DFT (PBEsol) predicts that Pb₃Si₅C₄Ge₄ [Pm] has a volume per atom of 17 Å3/atom.
DFT (PBEsol) predicts that Co₆Pd [C2/m] (-1.2% biaxial strain parallel to (001)) has a volume per atom of 11 Å3/atom.